Computed values

| Formula | Symmetry | Case | Functional | Remark | Result |
|---|---|---|---|---|---|
| tetragonal La-Cu-Ga compound LaCu<sub>3</sub>Ga<sub>4</sub> | P4/mmm | neutral interstitial hydrogen, simulation box of 32 atoms | r2SCAN+SOC | - | density of states within about 0.4 eV of the Fermi energy 0.398 states/eV per atom |
| monoclinic Sc<sub>4</sub>Te<sub>3</sub>S<sub>9</sub> | Cm | - | LDA | doubtful: it includes the strain energy of another functional's geometry | ΔH<sub>mix</sub> relative to ScTe<sub>3</sub> (Cmcm) and ScS<sub>3</sub> (Cmcm) -31.66 meV/atom |
| trigonal Zr<sub>2</sub>VCN<sub>2</sub> | P3m1 | neutral missing nitrogen atom (next to 6 Zr), simulation box of 24 atoms | PBEsol+DMFT | - | largest paramagnetic-state d-shell local moment at long times 0.649 μB; maximum short-time (τ = 0) d-shell moment 1.919 μB |
| monoclinic Pb<sub>3</sub>Sn<sub>2</sub>S<sub>3</sub>TeSe | Cm | - | GGA-PBEsol | - | formation energy -0.5 eV atom⁻¹ |